Simulation summary

r²SCAN+rVV10 gives Cs4ThO4 (space group C2/m) a net magnetic moment μ of 0.00 μB per atom.
DFT-r2SCAN predicts that GaMg₂N₅Si₂ (space group No. 4) has a computed VBM–CBM gap of 4.20 eV.
DFT-r2SCAN gives the (110) face of La₃Sb (space group No. 221) a vacuum work function of 2.66 eV.
r²SCAN+U gives CaF₆Fe (space group No. 2) (remark: the magnetic order is undecided) a highest magnetic moment on any atom of 3.29 μ_B, a magnetization of 0.42 T and a min(E_non-FM) − E_FM of -0.1 meV per magnetic atom.
r²SCAN+U gives O₃VZn (space group No. 63) a ΔH_f of -2.17 eV/atom.
HSEsol gives BrFHg (space group No. 62) a computed VBM–CBM gap of 3.25 eV.
DFT-r2SCAN gives LuMn₂Si₂ (space group No. 139) a theoretical density of 7.45 g/cm^3, an energy relative to the most stable decomposition products of -55 meV per atom, a crystal binding energy relative to isolated atoms of 4.64 eV/atom and a DOS(E_F) of 0.37 per eV per atom.
DFT-HSE06 predicts that AuS2I (space group Pnnm) has a computed VBM–CBM gap of 0.78 eV.